Computed values

Formula & Space group & Case & Theory & Remark & Result \\
\hline
monoclinic HfO2 & P21/c & interstitial Hf, net spin 0 μB at charge +4 and 1 μB at charge +3 & HISS + one-dimensional multiphonon theory with HSE06 coupling & an unsure charge correction; other routes probably dominate; such values missed their lab check badly, and real capture can be far faster & direct multiphonon-emission cross section for conduction-band electron capture at 300 K, q = +4 5.3e-22 cm² \\
w-aluminium nitride & - & nitrogen monovacancy (VN), total magnetic moment 0 μB for q = +1 and 1 μB for q = 0 & r2SCAN + one-dimensional multiphonon theory with HSE06 coupling & from an extrapolated curve; other routes probably dominate; such values missed their lab check badly, and real capture can be far faster & direct multiphonon-emission cross section for conduction-band electron capture at 300 K, q = +1 1.5e-15 cm² \\
4H-carborundum & P6$_3$mc & tantalum in an interstitial position (Ta$_{\mathrm{i}}$), total magnetic moment 1 μB for q = 0 and 0 μB for q = -1 & DD-r2SCAN + one-dimensional multiphonon theory with HSE06 coupling & such values missed their lab check badly, and real capture can be far faster & direct multiphonon-emission cross section for conduction-band electron capture at 300 K, q = 0 1.3e-15 cm² \\
beta-trisilicon tetranitride & - & rhodium on the silicon site (RhSi), total magnetic moment 1 μB for q = 0 and 2 μB for q = -1 & DD-r2SCAN + one-dimensional multiphonon theory with HSE06 coupling & from an extrapolated curve; other routes probably dominate; such values missed their lab check badly, and real capture can be far faster & direct multiphonon hole capture cross-section at 300 K, charge state -1 5.7e-21 cm² \\
monoclinic indium gallium zinc oxide & P2/m & iron on the gallium site (FeGa), ordered-cation model, N↑ − N↓ equivalent to 4 μB at q = +1 and 5 μB at q = 0 & HISS + one-dimensional multiphonon theory with HSE06 coupling & other routes probably dominate; depends on where the coupling is taken; such values missed their lab check badly, and real capture can be far faster & direct multiphonon-emission cross section for conduction-band electron capture at 300 K, q = +1 5.1e-21 cm² \\
monoclinic ZrO2 & P21/c & Os on Zr's site, net spin 2 μB at charge +2 and 3 μB at charge +1 & HSE06 + one-dimensional multiphonon theory & a lower electronic state was found; the carrier changes its orbital on the way; from an extrapolated curve; other routes probably dominate; depends on where the coupling is taken; such values missed their lab check badly, and real capture can be far faster & direct multiphonon-emission cross section for conduction-band electron capture at 300 K, q = +2 6e-23 cm²; direct multiphonon-emission cross section for conduction-band electron capture at 150 K, q = +2 7.8e-24 cm²; direct multiphonon-emission cross section for conduction-band electron capture at 450 K, q = +2 6.6e-22 cm²; nonradiative electron capture coefficient at 300 K, direct multiphonon emission, for a center initially in charge state +2 4e-16 cm³/s; activation energy of the electron capture cross-section near 300 K, charge state +2 0.13 eV \\
alpha-gallium(III) nitride & - & tungsten in an interstitial position (W$_{\mathrm{i}}$), total magnetic moment 1 μB for q = +1 and 0 μB for q = 0 & r2SCAN + one-dimensional multiphonon theory with HSE06 coupling & the same atoms are lower as another defect; other routes probably dominate; such values missed their lab check badly, and real capture can be far faster & direct multiphonon-emission cross section for conduction-band electron capture at 300 K, q = +1 4.9e-17 cm² \\
α-Al2O3 & R-3c & Sb on Al's site, net spin 0 μB at charge 0 and 1 μB at charge -1 & HISS + one-dimensional multiphonon theory with HSE06 coupling & such values missed their lab check badly, and real capture can be far faster & direct multiphonon-emission cross section for conduction-band electron capture at 300 K, q = 0 1.8e-15 cm² \\
α-quartz SiO2 & P3221 & interstitial Li, net spin 1 μB at charge 0 and 0 μB at charge -1 & HSE06 + one-dimensional multiphonon theory & one charge is never the lowest (negative U); one vibration describes it poorly; such values missed their lab check badly, and real capture can be far faster & direct multiphonon-emission cross section for conduction-band electron capture at 300 K, q = 0 3.2e-19 cm²; direct multiphonon-emission cross section for conduction-band electron capture at 450 K, q = 0 3e-17 cm²; nonradiative electron capture coefficient at 300 K, direct multiphonon emission, for a center initially in charge state 0 5.4e-12 cm³/s; activation energy of the electron capture cross-section near 300 K, charge state 0 0.36 eV \\
elemental silicon-I & - & complex formed by substitutional gallium and carbon in an interstitial position (Ga$_{\mathrm{Si}}$–C$_{\mathrm{i}}$), total magnetization (μB): 1 for q = 0, 0 for q = -1, metastable minimum for q = 0 & DD-r2SCAN + one-dimensional multiphonon theory with HSE06 coupling & other routes probably dominate; such values missed their lab check badly, and real capture can be far faster & direct multiphonon-emission cross section for conduction-band electron capture at 300 K, q = 0 2.3e-18 cm² \\
zinc-blende Si$_{0.5}$Ge$_{0.5}$ & - & boron in an interstitial position (B$_{\mathrm{i}}$), chemically ordered alloy, total spin moment of 1 μ_B in the 0 charge state and 0 μ_B in the -1 charge state, with the 0 state in a metastable geometry & DD-r2SCAN + one-dimensional multiphonon theory with HSE06 coupling & one charge is never the lowest (negative U); the carrier changes its orbital on the way; from an extrapolated curve; such values missed their lab check badly, and real capture can be far faster & direct multiphonon-emission cross section for conduction-band electron capture at 300 K, q = 0 2.3e-15 cm² \\
β-Ga2O3 & C2/m & N on O's site, on the O site with 4 Ga neighbours at a mean 2.01 Å, net spin 1 μB at charge 0 and 0 μB at charge -1, in a metastable form at charge 0 & DD-r2SCAN + one-dimensional multiphonon theory with HSE06 coupling & the host also self-traps holes; from an extrapolated curve; near or past the s-wave limit, so it only shows fast capture; such values missed their lab check badly, and real capture can be far faster & direct multiphonon hole capture cross-section at 300 K, charge state -1 7e-17 cm² \\